DFT results

According to PET-MAD-S 1.6 (machine-learned potential), a (100)-oriented surface of Ba5Sr4 (space group I4/mmm) (film thickness 7.2 Å) has a surface energy per unit area of 0.3 J m⁻².
At the HISS level, WRu3Ge4 (space group R3) shows an average DOS within approximately ±0.4 eV of the Fermi level of 0.378 states/eV per atom.
According to PBEsol, a (11-20)-oriented surface of Sc3HfPd4 (space group R-3m) (film thickness 9.3 Å) has a WF of 3.6 eV.
At the r2SCAN level, TaNbO5 (space group P2/m) shows an a-axis length of 6.216 Å, a b-axis length of 3.782 Å and a lattice parameter c of 7.337 Å.
According to r²SCAN+D3(BJ), a 2D sheet of InSiTe3 (space group P-31m) (number of layers: 3) has an ionisation energy of 5.4 eV.
At the r2SCAN level, a (100)-oriented surface of AuAg2In (space group I-4m2) (film thickness 8.3 Å) (remark: doubtful) shows a WF of 4.3 eV.
According to r²SCAN+rVV10, Cl substituting for P (Cl_P) (8-fold site) in monoclinic WP2 (12.5% Cl doping) has an average DOS within approximately ±0.4 eV of the Fermi level of 0.321 states/eV per atom.
At the r2SCAN level, a (101)-oriented surface of Ru4FeIr4 (space group I4/mmm) (film thickness 13.6 Å) (remark: doubtful) shows a surface energy per unit area of 3.2 J m⁻².
At the HSE06 level, Rb2Na4AsP (space group Pmm2) shows a mean atomic volume of 31 Å^3/atom.
At the r2SCAN level, the (010) surface of U2CrN3 (space group Immm) (3.7 Å film) shows a net magnetization of 1.2 μ_B/atom.
According to r²SCAN+D3(BJ)-ATM, W substituting for Mo (W_Mo) (next to 5 Se and 1 Te) in NbMo3Se7Te (space group P1) (sublattice concentration 1/6) has an average DOS within approximately ±0.4 eV of the Fermi level of 0.356 states/eV per atom.
At the LDA level, Al substituting for Zn (Al_Zn) in CdHgZn2Te4 (space group Pmm2) (sublattice concentration 1/8) (remark: doubtful: it includes the strain energy of another functional's geometry) shows a substitution energy of 0.6 eV.
At the PET-OMat-S (machine-learned potential) level, Hf2Ni3CuAl2 (space group P3m1) shows a bulk modulus K of 145 GPa.
According to HSE06, RhPt8 (space group I4/mmm) has a ΔEf of 0.0 eV atom⁻¹.
At the r2SCAN level, Cd2HgTe3 (space group Cc) shows a mean atomic volume of 35 Å^3/atom.
According to HSE06, Zr4AlC2Sb (space group P-6m2) has a calculated band gap of 0.0 eV.
At the HSE06 level, a (001)-oriented surface of Ag2Zn3Ga2 (space group C2/m) (film thickness 6.5 Å) (remark: doubtful: it includes the strain energy of another functional's geometry) shows a surface energy per unit area of 0.6 J m⁻².
According to PBEsol, a (100)-oriented surface of BaSr8Ca4 (space group I4/m) (film thickness 7.4 Å) has a WF of 2.6 eV.
At the HSE06 level, a neutral Ir vacancy (site 2 of 2) in Mg3Ir2ZnSi2 (space group P3m1) (32-atom cell, from the pure elements) (remark: doubtful: it includes the strain energy of another functional's geometry) shows an energy of formation of 4.0 eV.
According to r2SCAN, Ga substituting for Al (Ga_Al) in Ta2MoAlN2 (space group P4/nmm) (sublattice concentration 1/8) has an a-axis length of 3.068 Å, a lattice parameter c of 15.57 Å, an average distance from the dopant site to its nearest neighbor of 2.482 Å and a lattice volume change on a per-atom basis of 0.235 %.
At the r²SCAN+SOC level, a neutral Se vacancy defect (Vac_Se) (next to 1 Pb and 5 Sn) in PbSn4Se5 (space group C2/m) (30-atom host supercell, chemical potentials taken from the elemental phases) (remark: doubtful: it includes the strain energy of another functional's geometry) shows an energy of formation of 2.1 eV.
At the PET-OMat-S (machine-learned potential) level, Cd substituting for Au (Cd_Au) in BaMgAu2Ga (space group I-4m2) (sublattice concentration 1/10) shows a substitution energy of 1.0 eV.
At the r2SCAN level, a (100)-oriented surface of TaFeSi (space group Pnma) (film thickness 12.2 Å) (remark: doubtful) shows a surface energy per unit area of 3.0 J m⁻².
At the r2SCAN level, Rb6Tl3AsP2 (space group C2) (remark: doubtful) shows an electron effective mass of 0.87 m0.